Calculated properties

DFT (LDA) gives ZrO2:Mg (Pca2₁, 3.12% cation-site substitution, 1.56% of O sites vacant for charge balance) ((111) film at +3% biaxial strain, one quasi-random Zr31MgO63 cell) (remark: not checked against measurements; the polar phase is strongly distorted) a direction-averaged clamped-strain static permittivity of 33.6, a static relative permittivity εr along the film normal at constant strain of 36.2, a ⟨ε∞⟩ of 5.39, a static relative permittivity εr along the long axis a at constant strain of 22.1, a b-axis static k value at fixed strain of 35.0 and a low-frequency dielectric constant along [001], the polar axis, at constant strain of 43.8.

r2SCAN+rVV10 with PBEsol's Born charges and ε∞ predicts that perovskite SrTiO3:Ba (1 Ba_Sr per 4 f.u.) (stress-free, space group Pm, pseudocubic axes a ≤ b ≤ c, single domain at 0 K and fixed strain) (remark: this method missed its lab check; a lower form of the perovskite cell exists; functionals disagree over twofold along one direction; the cell is polar, so this may be a frozen ferroelectric's response; omits the quantum motion that keeps real SrTiO3 non-polar) has an orientationally averaged static dielectric constant of 262, a total (electronic + ionic) dielectric constant along a of 460, a static permittivity εb of 162 and a static dielectric tensor component εcc of 162.

DFT-PBEsol gives the monoclinic polymorph of ZrO2 (space group P21/c) (clamped to the polar phase's (001) plane at +2% biaxial strain, in its own lowest orientation) (remark: not checked against measurements) a direction-averaged clamped-strain static permittivity of 20.4, a clamped static ε⊥ with the long axis and the twofold axis in-plane of 23.3, a ⟨ε∞⟩ of 5.28, a smallest principal static relative permittivity, strain-clamped of 17.2, a median principal value of the static relative permittivity tensor, constant strain of 20.8 and a largest principal static dielectric constant at fixed strain of 23.3.

r2SCAN+rVV10 with PBEsol's Born charges and ε∞ predicts that rutile TiO2 ((001) film clamped to the lattice of RuO2, space group P42/mnm, the ideal rutile cell's axes a ≤ b, single domain at 0 K and fixed strain) (remark: this method missed its lab check; undoped rutile TiO2 comes out much too soft) has an orientationally averaged static dielectric constant of 188, a static k value in the film thickness direction of 247, a total (electronic + ionic) dielectric constant along a of 159, a static permittivity εb of 159 and a static dielectric tensor component εcc of 247.

r2SCAN+rVV10 with PBEsol's Born charges and ε∞ gives r-TiO2 (rutile phase) ((111) film clamped to the lattice of MoO2, space group C2/c, the ideal rutile cell's axes a ≤ b, single domain at 0 K and fixed strain) (remark: this method missed its lab check; undoped rutile TiO2 comes out much too soft) an orientationally averaged static dielectric constant of 97.2, a static k value in the film thickness direction of 108, a total (electronic + ionic) dielectric constant along a of 71.4, a static permittivity εb of 71.4 and a static dielectric tensor component εcc of 149.

r2SCAN+rVV10 predicts that cation–anion co-doped tetragonal ZrO2 (P42/nmc) with Al on 6.25% of cation sites and F on 3.12% of anion sites (stress-free, one quasi-random Zr30Al2O62F2 cell) (remark: this method missed its lab check) has a direction-averaged clamped-strain static permittivity of 39.1, a smallest principal static relative permittivity, strain-clamped of 19.1, a median principal value of the static relative permittivity tensor, constant strain of 48.1 and a largest principal static dielectric constant at fixed strain of 50.2.

r2SCAN+rVV10 gives tetragonal (P42/nmc) Hf0.5Zr0.5O2 with Al on 6.25% of the cation sites and compensating vacancies on 1.56% of the O sites (stress-free, one quasi-random Hf15Zr15Al2O63 cell) (remark: this method missed its lab check; the tetragonal cell is distorted, and is tetragonal only on average; the cell is held, and may deform if free; linear only in small fields; functionals disagree widely) a direction-averaged clamped-strain static permittivity of 46.6, a smallest principal static relative permittivity, strain-clamped of 18.7, a median principal value of the static relative permittivity tensor, constant strain of 50.1 and a largest principal static dielectric constant at fixed strain of 70.9.

DFT-PBEsol predicts that perovskite SrHfO3 with 6 Ca for Sr in 8 formula units (one quasi-random cell, stress-free, space group P21/m, pseudocubic axes a ≤ b ≤ c, single domain at 0 K and fixed strain) (remark: the same calculation in r2SCAN+rVV10 missed its lab check) has an orientationally averaged static dielectric constant of 30.3, a total (electronic + ionic) dielectric constant along a of 37.8, a static permittivity εb of 28.4 and a static dielectric tensor component εcc of 24.8.

DFT (LDA) gives cation-codoped polar orthorhombic HfO2 containing In (3.12% of cation sites) and Nb (3.12% of cation sites) (stress-free, one quasi-random Hf30InNbO64 cell) a direction-averaged clamped-strain static permittivity of 21.5, a static relative permittivity εr along the long axis a at constant strain of 19.4, a b-axis static k value at fixed strain of 23.8 and a low-frequency dielectric constant along [001], the polar axis, at constant strain of 21.3.

DFT-PBEsol gives ZrO2:Ca (Pca2₁, 9.38% cation-site substitution, 4.69% of O sites vacant for charge balance) (stress-free, one quasi-random Zr29Ca3O61 cell) (remark: the polar phase is strongly distorted) a direction-averaged clamped-strain static permittivity of 28.8, a static relative permittivity εr along the long axis a at constant strain of 25.8, a b-axis static k value at fixed strain of 27.8 and a low-frequency dielectric constant along [001], the polar axis, at constant strain of 32.8.

DFT (LDA) gives tetragonal (P42/nmc) Hf0.5Zr0.5O2 with Gd on 6.25% of the cation sites, Ga on 6.25% of the cation sites and compensating vacancies on 3.12% of the O sites (stress-free, one quasi-random Hf14Zr14Gd2Ga2O62 cell) (remark: the same calculation in r2SCAN+rVV10 missed its lab check) a direction-averaged clamped-strain static permittivity of 30.2, a smallest principal static relative permittivity, strain-clamped of 26.5, a median principal value of the static relative permittivity tensor, constant strain of 28.2 and a largest principal static dielectric constant at fixed strain of 36.0.

DFT-PBEsol predicts that Hf0.5Zr0.5O2 (polar orthorhombic, No. 29) doped with Al on 3.12% of cation sites and F on 1.56% of anion sites (stress-free, one quasi-random Zr16Hf15AlO63F cell) has a direction-averaged clamped-strain static permittivity of 24.1, a static relative permittivity εr along the long axis a at constant strain of 20.7, a b-axis static k value at fixed strain of 26.3 and a low-frequency dielectric constant along [001], the polar axis, at constant strain of 25.1.